formula	space group	system	method	distance between the Ti-O neighbours that the load stretches most (at 0% shear strain) [Å]	distance between the Ti-O neighbours that the load stretches most (at 1.4% shear strain) [Å]	distance between the Ti-O neighbours that the load stretches most (at 3.5% shear strain) [Å]	distance between the Ti-O neighbours that the load stretches most (at 7% shear strain) [Å]	distance between the Ti-O neighbours that the load stretches most (at 10.5% shear strain) [Å]	distance between the Ti-O neighbours that the load stretches most (at 14% shear strain) [Å]
TiO2	I41/amd	anatase structure, in shear on (010) along [100], other stresses relaxed	DFT (r2SCAN)	1.933	1.933	1.933	1.936	1.941	1.948